Simulation summary

Formula	Space group	Case	Functional	Remark	Result	observed
FeCo2Pd	Pmmm, orthorhombic	-	PBEsol	-	net magnetic moment μ 1.58 μB/atom	-
NiNbSi2	Pmmm, orthorhombic	-	SCAN	-	DOS near E_F (about ±0.2 eV) 0.462 states/eV per atom; average band velocity magnitude at E_F 4.563 10⁵ m/s	-
Fe2CoNi	R-3m, rhombohedral	-	LDA	doubtful: it includes the strain energy of another functional's geometry	formation energy from the elements 0.07 eV atom⁻¹	-
ZrSiC2	P63mc, hexagonal	-	GLLB-SC	-	hole effective mass (harmonic mean over directions) 0.799 m_e	-
carbon	R-3, rhombohedral	-	GW (G0W0@PBE)	-	calculated bandgap energy 4.67 eV	C (diamond, Fd-3m): band gap = 5.33 eV (indirect)
InGa3Al2P6	Pm, monoclinic	uniaxial strain ∥ [010]: +1.5%	PBE	doubtful	m_e* 0.21 m_e	-
HfZr3S8	I-42m	-	GFN1-xTB (tight binding)	-	mean atomic volume 21.0 A^3/atom	-
BeHgZn2Te4	C2, monoclinic	-	PET-OMat-S+D3(BJ) (machine-learned potential)	-	mean atomic volume 28.0 A^3/atom	-
Ba2TiSnO6	Fm-3m	-2.4% biaxial strain in the (001) plane	PET-OMat-S (machine-learned potential)	-	lowest zone-centre optic mode frequency (negative when imaginary) 102.5 cm^-1	-
Hf2Cr3CN4	R-3m, rhombohedral	at the lattice parameters of Hf2Ti3CN4	rSCAN	-	net magnetic moment μ 0.87 μB/atom	-
WMo2	Fmmm, orthorhombic	-	PBEsol	-	lattice constant a 3.141 Å; lattice constant b 4.444 Å; c-axis length 13.31 Å; theoretical density 13.43 g/cc; mean distance to the closest neighbouring atom 2.715 Å; shortest bond length from W to its first coordination sphere 2.721 Å	-
L12-ordered NiPt3	-	-	PBE	not the ground state	bulk modulus B_0 233 GPa	-
Ni2CuAl3	Pm, monoclinic	under biaxial strain of +1.5% in the (100) plane	PBEsol	-	mean atomic volume 12.8 A^3/atom	-
KScTi2O6	I-42m, tetragonal	-	PBEsol	-	mean atomic volume 10.9 A^3/atom	-
BiPd	Pm-3m, cubic	-	r2SCAN	-	formation energy from the elements -0.17 eV atom⁻¹	-
Ba2LaAg5Se6	C2/m, monoclinic	at the lattice parameters of Ba2LaAg5S6	PBEsol	-	hole effective mass (harmonic mean over directions) 0.493 m_e	-